PET-OMat-S (machine-learned potential) predicts that Al<sub>2</sub>In<sub>3</sub>P<sub>5</sub> in R3m, No. 160 has a shear modulus (Hill average) of 35.98 GPa, a Young's modulus (Hill average) of 91.52 GPa, an elastic constant C11 of 120.1 GPa, an elastic constant C12 of 42.90 GPa, an elastic constant C13 of 35.35 GPa and an elastic constant C33 of 134.7 GPa.
r2SCAN predicts that ZnRu<sub>4</sub>Ta<sub>3</sub> in R-3m, No. 166 has a density of 13.94 g/cm³, a mean distance to the nearest neighbour of 2.662 Å, a lattice constant a of 4.395 Å, a lattice constant c of 21.63 Å and a mean distance from the Ta site to its first shell of neighbours of 2.833 Å.
PBEsol+DMFT predicts that Cu<sub>3</sub>Ag<sub>2</sub>Ru in P3m1, No. 156 ((0001) plane strained biaxially by -1.2%) has a calculated band gap of 0.00 eV.
HSE06 gives SnBa<sub>3</sub>O<sub>4</sub> in Amm2, No. 38 a formation energy of -2.31 eV per atom.
PET-OMat-S (machine-learned potential) predicts that Sn<sub>3</sub>Ge<sub>3</sub>Se<sub>5</sub>Te in P4mm, No. 99 has a lowest optical phonon at the zone centre (negative if imaginary) of -103.2 cm⁻¹.
HSE06+BSE predicts that AlSiO3 in P-31m (-2% uniaxial strain along [1-100]) (remark: doubtful: the reference from which the result counts may be unsound) has a binding energy of the lowest direct exciton of 1.407 eV.
BEEF-vdW predicts that NiPt<sub>2</sub>Ti in I4/mmm, No. 139 has a calculated band gap of 0.00 eV.
HSE12 predicts that VHf<sub>2</sub>TiO<sub>8</sub> in C222, No. 21 ((100) plane strained biaxially by -2%) has a largest spin moment on one atom of 0.875 μB.
EV93 gives Si<sub>2</sub>H<sub>2</sub>Cl<sub>4</sub> in P2<sub>1</sub>/c, No. 14 (under an applied pressure of 4 GPa) a calculated band gap of 4.77 eV.
HSE06 gives LuHOSe in P21/m (remark: doubtful) a hole mass (harmonic mean over directions) of 0.723 m_e.
r2SCAN predicts that scheelite-type CaSeO<sub>4</sub> has a calculated band gap of 4.31 eV.
PBEsol gives Ti<sub>2</sub>FeS<sub>4</sub> in F-43m, No. 216 ((111) plane strained biaxially by -1.5%) a density of states within about 0.4 eV of the Fermi level of 0.855 states/eV per atom, a largest spin moment on one atom of 2.365 μB, an energy relative to the unstrained cell of 4.197 meV/atom and a mean in-plane stress, positive in tension of -2.338 GPa.
r2SCAN predicts that Al<sub>2</sub>NiIr<sub>2</sub>FeHf<sub>2</sub> in P-4m2, No. 115 (remark: doubtful) has a largest spin moment on one atom of 0.752 μB.
SOGGA11 gives Fe<sub>3</sub>Sr<sub>2</sub>O<sub>5</sub> in Cmmm, No. 65 (ferromagnetic (100) sheets with alternating magnetization) a density of states within about 0.4 eV of the Fermi level of 0.728 states/eV per atom and a largest spin moment on one atom of 2.998 μB.
r2SCAN predicts that LuSbO<sub>4</sub> in I4<sub>1</sub>/amd, No. 141 (using the LuVO<sub>4</sub> cell parameters) has an elastic constant C44 of 51.27 GPa, a Poisson's ratio (Hill average) of 0.397, a longitudinal speed of sound in a polycrystal of 6.111 km/s, a transverse speed of sound in a polycrystal of 2.529 km/s and an elastic Debye temperature of 363.9 K.
HSE06+D3 gives C<sub>8</sub>H<sub>2</sub>Cl<sub>4</sub>O<sub>4</sub> in C2/m, No. 12 (under an applied pressure of 3 GPa) a calculated band gap of 4.39 eV.
PBEsol gives GaIn<sub>4</sub>Ti<sub>5</sub> in P4/mmm, No. 123 (ε_[110] = +1.5%, uniaxial) a density of states within about 0.2 eV of the Fermi level of 0.827 states/eV per atom, an energy relative to the unstrained cell of 1.379 meV/atom and a uniaxial stress, positive in tension of 1.749 GPa.
PBEsol predicts that Cu3Au-type SnNi<sub>3</sub> has a mean Fermi velocity of 1.506 10⁵ m/s.
rVV10 predicts that C<sub>3</sub>H<sub>3</sub>FN<sub>2</sub>O<sub>3</sub> in P2<sub>1</sub>/m, No. 11 (remark: doubtful) has a hole mass (harmonic mean over directions) of 5.447 m_e.
r2SCAN predicts that InCuAg<sub>2</sub> in P3m1, No. 156 has a mean Fermi velocity of 11.18 10⁵ m/s.
PBEsol gives SmAg2Ge2 in I4/mmm a volume of 19.8 Å³ per atom.
rSCAN predicts that delta-Pd2Al3 in P-3m1 (-2% uniaxial strain along [1-100]) has a density of states within about 0.2 eV of the Fermi level of 0.216 states/eV per atom.
r2SCAN predicts that Ni<sub>3</sub>CoSe<sub>4</sub> in P-43m, No. 215 has a volume of 18.6 Å³ per atom.
HSE06+D3(BJ) gives C<sub>18</sub>H<sub>12</sub>CuS<sub>12</sub> in P-1, No. 2 ((010) plane strained biaxially by +1.5%) a calculated band gap of 0.00 eV.